First-principles data

## Cl₂EuH₂NiO₂ (P3m1)
r2SCAN+U+rVV10 results
dNN(O–H): 0.97 Å
dNN(Ni–O): 2.22 Å
dNN(Eu–O): 2.34 Å
dNN(Ni–Cl): 2.53 Å
dNN(H–Cl): 2.60 Å

## copper tin telluride Cu₂SnTe₃ (Imm2)
r2SCAN+rVV10 results
ΔHf: -0.15 eV/atom
observed: Cu2SnTe3 (phase not stated): formation enthalpy = -118.7 kJ/mol (298 K, EMF)